DFT results

Ba2CaPbTi4O12 (Fmm2) by DFT-HSE06 (remark: doubtful: the cell and its end members may not have kept one structure) => BaPbTi2O6–BaCaTi2O6 mixing energy (Pmm2 endmembers as reference) 1.259 meV atom⁻¹